Calculated properties

crystal  system  theory  remark  result
Si(100)-(2×1):Cl with one Cl on each dimer atom  etch step (*Si)SiCl3 + HCl(g) → *SiH + SiCl4(g) (HCl breaking the last Si-Si back bond; once the site has reacted with 2 Cl2; Ge in place of one of the site's Si neighbours), A = 1.18 nm² per surface cell  RPBE//r²SCAN+rVV10  not checked against measurements; includes the strain of a crowded layer  adsorption energy of the reactant in the initial state, negative when bound 0.04 eV
α-cristobalite SiO2(101) with 4.9 single silanols per nm²  reaction O-H* + SiPh(OMe)3 → O-Si(OMe)3* + C6H6 (first ligand exchange), 1.63 nm² cell  r²SCAN+rVV10  not checked against measurements  ΔE_ads before reaction (negative if bound) -1.15 eV; net reaction energy including product desorption, from separated reactants to separated products -2.02 eV; product-complex energy relative to the separated reactants (products adsorbed, not yet desorbed) -2.25 eV; desorption energy of the gas-phase product 0.23 eV